DFT results

Crystal  Symmetry  System  Theory  Remark  Only stable charge state [e]
BiSbTe3  P2/m  interstitial Pt, an ordered alloy  DD-RSH-CAM  a lower state may be missing; a further charge may be stable; this method missed its lab check  0.00